When NbRuN (space group P4/nmm) is calculated with DFT-HSE06, the mean density of states in a window of roughly ±0.4 eV centred on E_F is 0.313 states/eV per atom, the polycrystalline shear modulus in the Voigt-Reuss-Hill approximation is 180.7 GPa, the aggregate Young's modulus Y (VRH) is 455.3 GPa, the elastic stiffness c11 is 583.9 GPa, the elastic stiffness c12 is 264.7 GPa and the elastic stiffness c13 is 167.7 GPa. When the Ag_Cd defect (site 1 of 2) in cadmium zinc telluride (Cd3ZnTe4) (space group P-4m2) (1 in every 12 substituted) is calculated with SOGGA, the computed widest DOS gap near the Fermi level E_F is 0.596 eV and the computed energy gap between occupied and unoccupied states is 0.000 eV. When MgHg3SeTe3 (space group Pmm2) is calculated with DFT-r2SCAN, the polycrystalline shear modulus in the Voigt-Reuss-Hill approximation is 14.04 GPa, the aggregate Young's modulus Y (VRH) is 37.83 GPa, the highest phonon frequency at q = 0 for the cell used in the calculation is 265.2 1/cm, the Poisson's ratio from the Hill-averaged bulk and shear moduli is 0.347, the polycrystalline longitudinal sound velocity is 2.969 km s⁻¹ and the transverse sound velocity v_t of the polycrystalline aggregate is 1.438 km s⁻¹. When the Pt-In compound Pt3In (space group C2/m) is calculated with DFT-r2SCAN, the a is 5.783 Å, the length of lattice vector b is 5.783 Å and the unit-cell parameter c is 8.297 Å. When the Ba-Sr-Cu compound Ba2Sr2Cu (space group P4/mmm) is calculated with rev-vdW-DF2 (remark: doubtful: it includes the strain energy of another functional's geometry), the formation energy per atom is -0.01 eV/atom. When Zr8Ga2BC (space group P422) is calculated with DFT-PBEsol, the mean density of states in a window of roughly ±0.4 eV centred on E_F is 0.980 states/eV per atom and the excess enthalpy over a mechanical mixture of P4/mcc Zr4GaB and P4/mcc Zr4GaC is 2.147 meV atom⁻¹. We ran DFT-PBEsol on a (0001)-oriented surface of rhombohedral neodymium oxyfluoride (t_film = 13.0 Å) (remark: doubtful: the run may have ended in a false, metastable or unconverged electronic or spin state) and found that its ionization potential (IP) is 4.09 eV. When the Tl_Pb defect in a sheet of PbZnSeTe (1 in every 9 substituted) is calculated with DFT-PBEsol (remark: doubtful), the net μ_spin per cell is 0.500 μB and the maximum site-projected spin moment is 0.061 μB. When yttrium zirconium nitride (Y5ZrN6) (space group C2/m) is calculated with DFT-HSE06 (remark: doubtful: it includes the strain energy of another functional's geometry), the formation energy per atom is -1.85 eV/atom. We ran DFT-r2SCAN on a (110)-oriented surface of Y-Sc-Pd compound YScPd2 (space group Fm-3m) (t_film = 4.8 Å) and found that its work function φ is 3.06 eV. When a (110)-oriented surface of strontium lanthanum gold germanide (SrLaAuGe) (space group F-43m) (t_film = 7.9 Å) is calculated with PET-OMat-S (machine-learned potential), the E_surf is 0.58 J/m2. When the (11-20) surface of ScSH (space group P-6m2) (8.7 Å film) is calculated with WC, the ionization potential (IP) is 4.96 eV. When CdZn3S2Te2 (space group P3m1) is calculated with HISS+SOC, the computed electronic band gap is 1.29 eV. We ran DFT-r2SCAN on a neutral Sb-on-Sc antisite in ScAg2Sb (space group P4/mmm) (32-atom cell) and found that its average outward displacement of the defect's nearest neighbors is 0.055 Å and its largest host-atom relaxation distance is 0.063 Å. When a sheet of KSnFI2 (space group P21/m) (2-layer slab) is calculated with r2SCAN+rVV10, the cleavage energy is 0.28 J/m2. We ran TASK on a (010)-oriented surface of zinc hafnium oxide (Zn2HfO4) (space group Pbam) (t_film = 9.6 Å) and found that its CBM depth below vacuum is 1.49 eV. We ran DFT-PBEsol on a (11-20)-oriented surface of titanium gallium aluminum nitride (Ti4GaAlN2) (space group P-6m2) (t_film = 7.4 Å) and found that its work function φ is 3.36 eV. We ran DFT-PBEsol on LaAgSe2O8 (space group P-3m1) (remark: doubtful: two programs disagree under PBEsol) and found that its hole effective mass (harmonic mean over directions) is 3.802 m₀. We ran DFT-r2SCAN on a neutral In-on-Te antisite (site 1 of 3) in In3Ga2Te5 (space group C2/m) (30-atom cell, from the pure elements) and found that its defect formation enthalpy ΔH_f is 0.62 eV. We ran MACE-MPA-0 (machine-learned potential) on a (100)-oriented surface of Mg-Ag-Al compound Mg6AgAl (space group I4/mmm) (t_film = 6.7 Å) and found that its E_surf is 0.70 J/m2. When a (001)-oriented surface of aluminum phosphide (space group P42/mnm) (t_film = 15.6 Å) is calculated with TASK, the ionization potential (IP) is 5.90 eV. We ran DFT-r2SCAN on a (110)-oriented surface of cesium gold bromide (Cs5AuBr4) (space group I4/mmm) (t_film = 14.4 Å) and found that its E_surf is 0.10 J/m2. We ran rev-vdW-DF2 on the Y_Hf defect (next to 3 S and 3 Se) in Hf4S4SeTe3 (space group P3m1) (1 in every 12 substituted) (remark: doubtful: it includes the strain energy of another functional's geometry) and found that its substitution energy is -0.59 eV. When a (001)-oriented surface of Ni-Ti compound NiTi (space group Pnma) (t_film = 10.1 Å) is calculated with DFT-HSE06, the work function φ is 3.62 eV.